Simulation summary

compound  system  method  remark  equilibrium mole fraction at the temperature corresponding to a vapor pressure of 1 mmHg
gaseous Ga2(NMe2)4(Me)2 in the saturated vapor over solid Ga2(NMe2)4(Me)2  molecular crystal, P21/c, Z = 4 (primitive cell), ordered model of the disordered structure  rev-vdW-DF2  this method missed its lab check on differences between like compounds; melting and decomposition are ignored; this method overstates metal-organics' vapor pressures, on average over tenfold; this functional's sublimation energies depend on the pseudopotentials  1